Relaxed structures from a DFT study of a Ga vacancy near the interface of pseudomorphic Al0.5Ga0.5N on GaN(0001)

They can include metastable forms and reference structures, such as a clean host or a free molecule. Learned potentials proposed many of the starting structures, and made any amorphous part.

A periodic cell (Al80Ga239N320, charge -2, net moment 1 μB), relaxed in HSE06:
639
Lattice="12.7344 11.0283 0 -12.7344 11.0283 0 0 0 25.6158" pbc="T T T"
N -0.012 1.842 0.737
N -4.778 4.59 0.686
N -1.592 4.597 0.731
N 1.581 4.604 0.69
N 4.774 4.601 0.735
N -6.367 7.341 0.682
N -3.181 7.352 0.73
N -0.004 7.354 0.686
N 3.184 7.357 0.732
N 6.364 7.356 0.688
N -11.147 10.109 0.739
N -7.966 10.072 0.695
N -4.773 10.109 0.727
N -1.593 10.107 0.686
N 1.593 10.111 0.731
N 4.772 10.11 0.686
N 7.959 10.112 0.732
N 11.137 10.109 0.689
N -9.595 12.889 0.713
N -6.344 12.883 0.724
N -3.179 12.867 0.683
N 0.004 12.866 0.732
N 3.181 12.864 0.686
N 6.367 12.867 0.731
N 9.544 12.865 0.687
N -4.774 15.632 0.685
N -1.59 15.625 0.729
N 1.587 15.616 0.687
N 4.776 15.621 0.729
N -3.181 18.386 0.733
N -0.006 18.378 0.688
N 3.179 18.37 0.732
Ga -7.965 11.945 1.233
Ga -3.189 3.674 1.335
Ga 0.004 3.68 1.349
Ga 3.173 3.677 1.339
Ga -4.783 6.431 1.329
Ga -1.59 6.438 1.347
Ga 1.584 6.434 1.335
Ga 4.78 6.434 1.347
Ga -9.543 9.189 1.343
Ga -6.377 9.186 1.322
Ga -3.186 9.196 1.341
Ga -0.008 9.19 1.334
Ga 3.187 9.194 1.349
Ga 6.361 9.188 1.336
Ga 9.555 9.194 1.35
Ga -1.601 11.945 1.33
Ga 4.769 11.945 1.335
Ga 11.133 11.945 1.337
Ga -4.78 11.956 1.33
Ga 1.596 11.95 1.348
Ga 7.961 11.951 1.35
Ga -6.36 14.699 1.335
Ga -3.192 14.7 1.327
Ga 0.001 14.705 1.347
Ga 3.178 14.702 1.333
Ga 6.37 14.709 1.347
Ga -4.781 17.459 1.332
Ga -1.589 17.463 1.347
Ga 1.585 17.456 1.332
Ga 4.779 17.466 1.341
Ga -0.005 20.215 1.335
Ga -11.144 11.952 1.353
N -3.187 3.675 3.3
N -0.001 3.679 3.309
N 3.179 3.684 3.306
N -4.778 6.43 3.297
N -1.591 6.434 3.307
N 1.588 6.436 3.301
N 4.776 6.439 3.308
N -9.556 9.187 3.309
N -6.367 9.185 3.297
N -3.181 9.19 3.304
N -0.002 9.19 3.299
N 3.184 9.193 3.308
N 6.364 9.192 3.3
N 9.55 9.193 3.309
N -11.15 11.946 3.315
N -7.964 11.947 3.262
N -4.771 11.947 3.302
N -1.593 11.946 3.297
N 1.593 11.949 3.308
N 4.772 11.947 3.3
N 7.958 11.949 3.309
N 11.136 11.946 3.302
N -6.367 14.712 3.305
N -3.186 14.704 3.296
N 0 14.704 3.307
N 3.18 14.702 3.299
N 6.368 14.705 3.307
N -4.779 17.464 3.299
N -1.593 17.462 3.307
N 1.586 17.457 3.299
N 4.776 17.46 3.305
N -0.008 20.215 3.301
Ga -0.003 1.838 3.932
Ga -4.776 4.597 3.933
Ga -1.594 4.596 3.931
Ga 1.592 4.597 3.935
Ga 4.775 4.595 3.926
Ga -6.368 7.355 3.928
Ga -3.187 7.353 3.927
Ga -0.001 7.354 3.934
Ga 3.182 7.352 3.931
Ga 6.367 7.353 3.933
Ga -11.145 10.107 3.928
Ga -7.959 10.119 3.907
Ga -4.779 10.11 3.92
Ga -1.594 10.11 3.93
Ga 1.589 10.109 3.931
Ga 4.775 10.111 3.935
Ga 7.956 10.11 3.932
Ga 11.142 10.11 3.935
Ga -9.543 12.862 3.91
Ga -6.378 12.861 3.901
Ga -3.188 12.866 3.926
Ga -0.004 12.865 3.929
Ga 3.183 12.868 3.935
Ga 6.364 12.867 3.932
Ga 9.55 12.868 3.936
Ga -4.778 15.622 3.928
Ga -1.596 15.621 3.928
Ga 1.59 15.623 3.933
Ga 4.773 15.625 3.929
Ga -3.186 18.38 3.93
Ga -0.001 18.38 3.933
Ga 3.181 18.38 3.927
N -0.004 1.839 5.895
N -4.777 4.595 5.894
N -1.595 4.596 5.893
N 1.589 4.597 5.896
N 4.774 4.598 5.891
N -6.368 7.35 5.892
N -3.185 7.352 5.891
N -0.002 7.353 5.895
N 3.182 7.354 5.894
N 6.366 7.354 5.895
N -11.146 10.108 5.893
N -7.961 10.11 5.881
N -4.776 10.108 5.887
N -1.592 10.11 5.892
N 1.59 10.11 5.893
N 4.774 10.11 5.896
N 7.957 10.11 5.894
N 11.14 10.11 5.896
N -9.552 12.867 5.883
N -6.37 12.866 5.878
N -3.184 12.867 5.89
N -0.001 12.866 5.892
N 3.183 12.866 5.895
N 6.365 12.866 5.894
N 9.548 12.867 5.896
N -4.775 15.625 5.892
N -1.593 15.623 5.891
N 1.591 15.622 5.894
N 4.773 15.622 5.892
N -3.185 18.381 5.893
N -0.002 18.38 5.894
N 3.181 18.378 5.891
Ga -3.185 3.677 6.525
Ga -0.002 3.677 6.524
Ga 3.183 3.674 6.516
Ga -4.777 6.434 6.522
Ga -1.595 6.434 6.523
Ga 1.59 6.434 6.525
Ga 4.774 6.433 6.523
Ga -9.55 9.191 6.514
Ga -6.371 9.193 6.513
Ga -3.187 9.191 6.52
Ga -0.002 9.191 6.524
Ga 3.181 9.19 6.525
Ga 6.366 9.191 6.526
Ga 9.549 9.19 6.525
Ga -11.142 11.948 6.516
Ga -7.96 11.947 6.51
Ga -4.781 11.948 6.512
Ga -1.594 11.948 6.521
Ga 1.589 11.947 6.524
Ga 4.774 11.948 6.526
Ga 7.957 11.948 6.526
Ga 11.142 11.948 6.525
Ga -6.369 14.701 6.514
Ga -3.185 14.704 6.52
Ga -0.002 14.704 6.523
Ga 3.182 14.705 6.524
Ga 6.365 14.705 6.524
Ga -4.777 17.461 6.522
Ga -1.594 17.461 6.523
Ga 1.591 17.462 6.522
Ga 4.774 17.462 6.521
Ga -0.001 20.219 6.523
N -3.185 3.676 8.484
N -0.002 3.677 8.486
N 3.182 3.676 8.477
N -4.776 6.433 8.481
N -1.593 6.433 8.485
N 1.591 6.434 8.483
N 4.774 6.434 8.485
N -9.552 9.19 8.479
N -6.369 9.19 8.475
N -3.185 9.19 8.482
N -0.001 9.191 8.483
N 3.182 9.191 8.486
N 6.366 9.191 8.484
N 9.548 9.19 8.486
N -11.145 11.948 8.48
N -7.96 11.947 8.473
N -4.777 11.947 8.477
N -1.592 11.947 8.48
N 1.59 11.947 8.486
N 4.774 11.948 8.485
N 7.957 11.948 8.487
N 11.14 11.948 8.484
N -6.369 14.704 8.478
N -3.184 14.705 8.48
N -0.002 14.704 8.484
N 3.182 14.704 8.483
N 6.366 14.704 8.486
N -4.777 17.462 8.482
N -1.594 17.461 8.484
N 1.59 17.461 8.482
N 4.774 17.46 8.483
N -0.002 20.218 8.482
Ga -0.001 1.837 9.116
Ga -4.776 4.597 9.116
Ga -1.594 4.595 9.118
Ga 1.593 4.595 9.113
Ga 4.773 4.593 9.112
Ga -6.368 7.354 9.111
Ga -3.186 7.352 9.116
Ga -0.001 7.353 9.116
Ga 3.181 7.352 9.118
Ga 6.367 7.353 9.115
Ga -11.144 10.109 9.113
Ga -7.959 10.111 9.107
Ga -4.779 10.109 9.11
Ga -1.593 10.11 9.113
Ga 1.589 10.109 9.119
Ga 4.775 10.11 9.117
Ga 7.957 10.109 9.12
Ga 11.142 10.11 9.115
Ga -9.55 12.866 9.108
Ga -6.37 12.865 9.109
Ga -3.185 12.866 9.11
Ga -0.003 12.866 9.118
Ga 3.183 12.868 9.117
Ga 6.365 12.866 9.12
Ga 9.551 12.867 9.117
Ga -4.777 15.623 9.111
Ga -1.595 15.622 9.117
Ga 1.591 15.624 9.115
Ga 4.773 15.623 9.118
Ga -3.186 18.379 9.118
Ga 0 18.381 9.114
Ga 3.181 18.381 9.114
N -0.004 1.837 11.076
N -4.775 4.596 11.072
N -1.596 4.594 11.078
N 1.593 4.597 11.07
N 4.772 4.594 11.073
N -6.366 7.353 11.067
N -3.187 7.35 11.075
N 0.001 7.354 11.072
N 3.18 7.352 11.078
N 6.368 7.354 11.071
N -11.147 10.108 11.073
N -7.958 10.11 11.063
N -4.779 10.108 11.07
N -1.59 10.111 11.07
N 1.588 10.108 11.079
N 4.776 10.111 11.074
N 7.955 10.108 11.08
N 11.143 10.111 11.072
N -9.55 12.868 11.065
N -6.371 12.865 11.069
N -3.182 12.868 11.066
N -0.003 12.865 11.077
N 3.184 12.868 11.074
N 6.363 12.865 11.08
N 9.551 12.868 11.074
N -4.774 15.625 11.067
N -1.595 15.622 11.076
N 1.593 15.624 11.072
N 4.772 15.621 11.077
N -3.187 18.379 11.078
N 0 18.381 11.07
N 3.18 18.378 11.073
Ga -3.187 3.676 11.718
Ga 0.001 3.677 11.704
Ga 3.181 3.674 11.713
Ga -4.779 6.433 11.716
Ga -1.592 6.435 11.707
Ga 1.588 6.432 11.716
Ga 4.776 6.433 11.704
Ga -9.549 9.192 11.7
Ga -6.371 9.19 11.711
Ga -3.184 9.192 11.703
Ga -0.004 9.189 11.717
Ga 3.184 9.191 11.707
Ga 6.364 9.189 11.718
Ga 9.552 9.191 11.707
Ga -11.14 11.948 11.702
Ga -7.962 11.946 11.71
Ga -4.775 11.948 11.7
Ga -1.596 11.946 11.715
Ga 1.592 11.949 11.707
Ga 4.772 11.947 11.719
Ga 7.96 11.949 11.708
Ga 11.14 11.946 11.717
Ga -6.366 14.704 11.7
Ga -3.188 14.702 11.713
Ga 0 14.706 11.707
Ga 3.18 14.704 11.719
Ga 6.368 14.707 11.708
Ga -4.779 17.459 11.716
Ga -1.591 17.462 11.706
Ga 1.589 17.461 11.716
Ga 4.776 17.464 11.703
Ga -0.003 20.217 11.714
N -4.744 11.965 13.648
N -6.336 14.722 13.65
N -3.214 3.659 13.684
N 0.03 3.695 13.656
N 3.153 3.658 13.677
N -4.806 6.416 13.68
N 1.561 6.416 13.681
N -1.561 6.451 13.659
N 4.806 6.453 13.655
N -9.521 9.207 13.65
N -6.398 9.172 13.673
N -3.152 9.207 13.653
N -0.03 9.173 13.682
N 3.214 9.209 13.66
N 6.336 9.174 13.684
N 9.58 9.208 13.659
N -7.989 11.93 13.671
N -1.622 11.93 13.679
N 4.745 11.931 13.685
N 11.111 11.93 13.682
N -11.112 11.966 13.653
N 1.622 11.966 13.66
N 7.989 11.966 13.661
N -3.214 14.687 13.677
N 0.03 14.722 13.659
N 3.153 14.688 13.684
N 6.397 14.723 13.661
N -4.806 17.445 13.68
N 1.56 17.444 13.68
N -1.562 17.479 13.658
N 4.806 17.479 13.653
N -0.033 20.2 13.678
Ga 0.004 1.84 14.278
Al -4.777 4.597 14.269
Ga -1.589 4.597 14.282
Al 1.591 4.594 14.265
Ga 4.779 4.596 14.276
Al -6.37 7.353 14.265
Ga -3.182 7.356 14.282
Al -0.002 7.352 14.268
Ga 3.187 7.353 14.281
Al 6.366 7.351 14.267
Ga -11.14 10.11 14.274
Al -7.96 10.11 14.262
Ga -4.774 10.112 14.276
Al -1.595 10.109 14.267
Ga 1.593 10.111 14.282
Al 4.773 10.109 14.269
Ga 7.962 10.111 14.282
Al 11.142 10.108 14.267
Al -9.549 12.864 14.265
Ga -6.365 12.866 14.278
Al -3.187 12.865 14.264
Ga 0 12.868 14.282
Al 3.181 12.867 14.269
Ga 6.369 12.87 14.283
Al 9.55 12.866 14.269
Al -4.777 15.621 14.264
Ga -1.592 15.624 14.283
Al 1.589 15.624 14.269
Ga 4.777 15.629 14.284
Ga -3.182 18.381 14.282
Al -0.002 18.379 14.267
Ga 3.186 18.383 14.279
N -7.991 10.091 16.148
N 0.028 1.856 16.232
N -4.807 4.577 16.162
N -1.561 4.612 16.238
N 1.558 4.577 16.157
N 4.805 4.615 16.224
N -6.4 7.332 16.154
N -0.032 7.334 16.162
N 6.335 7.335 16.159
N -3.154 7.369 16.235
N 3.213 7.37 16.236
N -11.118 10.125 16.222
N -4.743 10.125 16.221
N -1.624 10.09 16.159
N 1.621 10.127 16.237
N 4.743 10.092 16.163
N 7.988 10.127 16.238
N 11.11 10.091 16.16
N -9.581 12.846 16.155
N -3.215 12.849 16.153
N 3.151 12.849 16.163
N 9.519 12.848 16.162
N -6.337 12.883 16.222
N 0.029 12.883 16.236
N 6.396 12.885 16.239
N -4.806 15.605 16.154
N -1.565 15.639 16.236
N 1.558 15.605 16.162
N 4.804 15.642 16.238
N -3.155 18.398 16.236
N -0.033 18.361 16.16
N 3.212 18.395 16.228
Ga -3.193 3.673 16.811
Al 0.009 3.678 16.806
Ga 3.179 3.671 16.8
Ga -4.789 6.433 16.814
Al -1.587 6.437 16.807
Ga 1.583 6.426 16.81
Al 4.783 6.434 16.805
Al -9.544 9.196 16.8
Ga -6.376 9.189 16.811
Al -3.182 9.196 16.807
Ga -0.012 9.186 16.811
Al 3.189 9.193 16.806
Ga 6.358 9.184 16.81
Al 9.557 9.193 16.805
Al -11.135 11.947 16.794
Ga -7.957 11.937 16.822
Al -4.772 11.949 16.807
Ga -1.606 11.943 16.812
Ga 4.766 11.944 16.811
Ga 11.136 11.942 16.81
Al 1.596 11.952 16.806
Al 7.965 11.952 16.806
Al -6.362 14.704 16.806
Ga -3.198 14.695 16.815
Al 0.003 14.708 16.807
Ga 3.174 14.703 16.812
Al 6.372 14.712 16.807
Ga -4.785 17.451 16.811
Al -1.587 17.463 16.806
Ga 1.585 17.459 16.815
Al 4.781 17.472 16.81
Ga -0.006 20.213 16.811
N 0.039 3.693 18.699
N 3.157 3.662 18.748
N -1.555 6.451 18.698
N 4.81 6.459 18.695
N -9.533 9.208 18.672
N -6.387 9.171 18.743
N -3.144 9.206 18.694
N 3.219 9.212 18.698
N 9.584 9.213 18.697
N -11.112 11.961 18.68
N -4.733 11.958 18.678
N 1.628 11.967 18.697
N 7.993 11.97 18.698
N -6.336 14.737 18.678
N 0.032 14.722 18.697
N 6.402 14.727 18.699
N -1.56 17.479 18.697
N 4.808 17.487 18.7
N -3.213 3.658 18.767
N -4.806 6.415 18.766
N 1.563 6.414 18.766
N -0.028 9.171 18.766
N 6.336 9.176 18.766
N -7.984 11.926 18.762
N -1.62 11.927 18.764
N 4.745 11.931 18.767
N 11.112 11.929 18.766
N -3.219 14.684 18.767
N 3.152 14.688 18.767
N -4.806 17.448 18.763
N 1.558 17.441 18.766
N -0.036 20.198 18.765
Ga 0.019 1.836 19.341
Al -4.78 4.597 19.341
Ga -1.578 4.599 19.341
Al 1.597 4.586 19.34
Ga 4.796 4.593 19.338
Al -0.004 7.347 19.338
Al 6.363 7.349 19.338
Ga -3.177 7.361 19.342
Ga 3.196 7.355 19.34
Ga -11.124 10.109 19.341
Ga -4.775 10.121 19.345
Al -1.601 10.105 19.34
Ga 1.6 10.115 19.34
Al 4.77 10.108 19.338
Ga 7.969 10.116 19.339
Al 11.139 10.105 19.339
Al -9.536 12.851 19.291
Al -3.203 12.855 19.349
Ga 0.004 12.869 19.341
Al 3.178 12.866 19.339
Ga 6.376 12.876 19.34
Al 9.548 12.864 19.338
Al -4.792 15.614 19.348
Ga -1.591 15.624 19.344
Al 1.583 15.622 19.34
Ga 4.783 15.64 19.343
Ga -3.176 18.384 19.341
Al -0.006 18.374 19.339
Al -6.375 7.367 19.356
Al -7.966 10.1 19.389
Ga -6.357 12.867 19.417
Ga 3.193 18.404 19.358
N -4.802 4.565 21.231
N 1.561 4.583 21.232
N -6.381 7.306 21.237
N -0.031 7.331 21.23
N 6.334 7.347 21.23
N -8.018 9.89 21.171
N -1.619 10.082 21.23
N 4.741 10.094 21.23
N 11.106 10.091 21.23
N -3.169 12.839 21.234
N 3.153 12.845 21.23
N 9.514 12.845 21.229
N -9.814 12.975 21.15
N 1.549 15.587 21.23
N -4.788 15.659 21.233
N -0.044 18.353 21.23
N 0.018 1.849 21.302
N -1.555 4.61 21.301
N 4.815 4.631 21.295
N -3.145 7.365 21.3
N 3.217 7.375 21.3
N -11.126 10.112 21.299
N -4.736 10.125 21.295
N 1.625 10.126 21.3
N 7.989 10.132 21.3
N 0.044 12.878 21.299
N 6.398 12.885 21.3
N -6.153 13.003 21.255
N -1.56 15.64 21.301
N 4.806 15.637 21.301
N -3.146 18.415 21.299
N 3.18 18.355 21.309
Ga -3.189 3.67 21.868
Al 0.016 3.675 21.872
Ga 3.209 3.702 21.898
Ga -4.786 6.429 21.868
Al -1.584 6.436 21.869
Ga 1.585 6.431 21.869
Al 4.789 6.44 21.87
Al -9.519 9.19 21.867
Ga -6.424 9.231 21.856
Al -3.19 9.198 21.867
Ga -0.012 9.184 21.867
Al 3.19 9.195 21.869
Ga 6.358 9.189 21.868
Al 9.559 9.199 21.87
Al -11.168 11.907 21.904
Ga -1.593 11.937 21.87
Ga 4.767 11.945 21.867
Ga 11.127 11.939 21.871
Al -4.792 11.972 21.855
Al 1.602 11.95 21.869
Al 7.964 11.954 21.869
Al -6.337 14.691 21.859
Ga -3.209 14.688 21.858
Al 0 14.7 21.868
Ga 3.173 14.702 21.866
Al 6.374 14.712 21.868
Ga 1.572 17.441 21.871
Ga -4.777 17.472 21.872
Al -1.591 17.461 21.869
Al 4.782 17.478 21.864
Ga -0.009 20.202 21.87
N -3.216 3.655 23.828
N 0.036 3.697 23.768
N 3.148 3.67 23.838
N -4.805 6.409 23.831
N 1.558 6.418 23.829
N -1.554 6.452 23.766
N 4.811 6.461 23.767
N -9.532 9.195 23.773
N -6.398 9.167 23.83
N -3.145 9.208 23.765
N -0.031 9.171 23.828
N 3.22 9.213 23.766
N 6.333 9.177 23.829
N 9.584 9.216 23.767
N -1.618 11.925 23.832
N 4.742 11.929 23.828
N 11.103 11.928 23.831
N -11.123 11.962 23.781
N -4.73 11.966 23.763
N 1.63 11.967 23.766
N 7.992 11.97 23.766
N -6.328 14.746 23.765
N -3.218 14.686 23.825
N 0.033 14.72 23.766
N 3.149 14.683 23.828
N 6.403 14.724 23.765
N 1.547 17.432 23.834
N -4.807 17.455 23.834
N -1.561 17.481 23.766
N 4.809 17.479 23.765
N -0.041 20.195 23.831
N -8.019 11.934 24.028
Ga -6.413 12.845 24.311
Ga 0.006 1.839 24.399
Al -4.778 4.596 24.399
Ga -1.584 4.599 24.391
Al 1.592 4.594 24.404
Ga 4.792 4.59 24.392
Al -6.372 7.363 24.389
Ga -3.181 7.359 24.387
Al -0.004 7.351 24.401
Ga 3.192 7.354 24.391
Al 6.364 7.352 24.401
Ga -11.128 10.105 24.396
Al -7.968 10.148 24.362
Ga -4.786 10.121 24.375
Al -1.6 10.107 24.398
Ga 1.596 10.112 24.391
Al 4.771 10.109 24.401
Ga 7.964 10.114 24.392
Al 11.141 10.107 24.402
Al -9.53 12.85 24.401
Al -3.198 12.86 24.392
Ga 0.002 12.866 24.391
Al 3.18 12.866 24.4
Ga 6.372 12.873 24.391
Al 9.547 12.865 24.402
Al -4.784 15.619 24.395
Ga -1.594 15.622 24.386
Al 1.584 15.618 24.401
Ga 4.78 15.633 24.387
Ga -3.179 18.386 24.393
Al -0.006 18.375 24.401
Ga 3.185 18.387 24.387
